Q: What does LDA give for AsHf2SiTe2 [No. 115]?
A: The elastic constant C33 is 46.18 GPa, the elastic constant C44 is 26.67 GPa and the Poisson's ratio (Hill average) is 0.209.

Q: What does r²SCAN give for Zr4Co3NiBi4 [P-43m]?
A: The bulk modulus is 127 GPa.